Computed values

DFT-LDA predicts that Ga- and Ta-codoped o-Hf0.5Zr0.5O2 (Pca2₁), Ga at 6.25% and Ta at 6.25% of the cation sublattice (stress-free, one quasi-random Hf14Zr14Ga2Ta2O64 cell, uniform polarization reversal with the polar and spacer layers swapping roles) (remark: not checked against measurements; another path to the same state is lower) has a transition-state energy for polarization switching, relative to the initial polar state of 108.5 meV per formula unit.

r²SCAN+rVV10 predicts that an M-phase (P21/c) HfO2 (011) film with 8 layers of metal ions and vacuum on both sides (with 4 H2O taken up on each face per 37 Å² cell) (remark: not checked against measurements) has an average metal–oxygen bond distance for surface O bonded to 3 cations of 2.08 Å, a ⟨q_Bader⟩ of surface O_3c of -1.30 e, an average bond length d_avg between surface OH and its 1 coordinating cation of 2.10 Å, a mean Bader charge of surface μ_1-OH of -0.69 e, a ⟨d_M–OH⟩ for surface μ_2-OH of 2.10 Å and a Bader group charge averaged over surface OH species with 2-fold cation coordination of -0.67 e.

GGA-PBEsol gives perovskite (SrTiO3)_4 containing 3 substitutional Ba at Sr positions (lowest arrangement found, (110) film clamped to the lattice of SrRuO3, space group Pmm2, pseudocubic axes a ≤ b) (remark: the same calculation in PBEsol on the r2SCAN+rVV10 structure missed its lab check; for one orientation of the dopants) an ε_∞,aa of 6.06, a high-frequency relative permittivity ε_∞ in the b direction of 6.06 and a high-frequency relative permittivity parallel to the c axis of 6.41.

HSE06 (relaxed in HSE06) predicts that amorphous Ga2O3 with one O atom replaced by F (mean over sites) (remark: a learned potential made the glass; not checked against measurements) has a transition level (+/-) below E_c of 0.06 eV.